Simulation summary

A-La$_2$O$_3$, substitutional copper impurity at the lanthanum site, charge +2, spin 1, about C1 symmetry, nucleus: La with 7 O at 2.29 to 2.69 Å, 2.67 Å from the atom with the most spin
functional: HSE06
remark: a lower, rearranged state exists; the isotropic part lacks core polarization
smallest-magnitude principal value of the ¹³⁹La hyperfine tensor: -19.9 MHz
intermediate-magnitude principal value of the ¹³⁹La hyperfine tensor: -20.0 MHz
largest-magnitude principal value of the HFC tensor A(¹³⁹La): 28.0 MHz